First-principles data

H diffusion into the Pd(111) surface, H overlayer of areal density 15.1 nm⁻² (9 atoms per cell), most weakly held atom penetrating from its optimal site on the surface to its optimal site no more than 2.15 Å beneath it, remainder left adsorbed
functional: RPBE on rescaled rev-vdW-DF2 geometries
remark: not checked against measurements
overall classical barrier height (ZPE excluded): 0.38 eV

adsorbate-free Si(001)-(2x1), band of the As-H stretch of AsH2 bonded to Si (2 modes per cell) at the reacting site after the step AsH3(g) → AsH2* + H* (at the two atoms of one dimer (bare Si and bare Si)), lateral cell size 2.4 nm²
functional: r2SCAN+rVV10
remark: not checked against measurements; the product may have lower forms
infrared intensity per cell for polarization perpendicular to the surface: 3.9 km/mol

gaseous Mo(OOH)Cp(CO)2
functional: ωB97X-D3(BJ)
electric dipole moment: 2.85 D

R3m-phase InGaZnO4 doped on the Zn site at Ge/(Ge + Zn) = 11.1 at.% (1.4×10²¹ Ge atoms/cm³), gallium and zinc occupying different crystal layers, neutral dopant superlattice, r2SCAN cell parameters of the undoped host, site symmetry m (C_s), SOC excluded
functional: HSE06 on r2SCAN geometries
remark: not checked against measurements
free-electron density normalized to the dopant density (n/N_dop): 2
calculated bandgap of the undoped material: 2.995 eV

the reaction Ir(C2H4)2(Cp)* → Ir(cyclo[CCHCHCHCH])(C2H4)2* + H* on Ir(111) precovered with 5.6 NH per nm², 1.61 nm² cell
functional: RPBE//rev-vdW-DF2
remark: the layer rearranges into a lower form than its reference; counts from the reactant's rearranged layer; the search may have missed a lower arrangement of the layer; the reactant is unbound in this method, so this means little
transition-state energy relative to the adsorbed reactant: 1.30 eV

aqueous cleavage of the Si-Si bond of SiHF-Si on an edge of a ten-atom cage cut from silicon and capped with H, as on a (100) face (a cluster model of silicon) by acid hydrolysis with H3O⁺, 3 additional explicit water molecules, 1 M etchant, associative mechanism, second alternative to the lowest pathway found
functional: ωB97M-V/C-PCM//B3LYP-D4
remark: this method missed its lab check; rough, as a constrained structure stands in for a saddle; probably too high, as the hydronium must stay beside the bond
Δ‡G at 25 °C (greatest increase from the reactants or any preceding local minimum): 186.6 kJ/mol

single adsorbed aluminum atom on (111)-oriented platinum strained 1.5% in biaxial tension
functional: GGA-PBEsol
remark: the same calculation in r2SCAN+rVV10 missed its lab check on metal adatoms
adatom adsorption energy, E_ads = E(slab+atom) − E(slab) − E(atom): -5.267 eV

perovskite CaTiO3 with 1 La for Ca and 1 Al for Ti in 8 formula units, one quasi-random cell, stress-free, space group P1, pseudocubic axes a ≤ b ≤ c
functional: GGA-PBEsol
remark: not checked against measurements; the perovskite cell's tilts and polarity may come from its cation order
average inter-octahedral bond angle at the shared anions: 155.6 deg
maximum deviation of the cell angles from 90°: 0.7 deg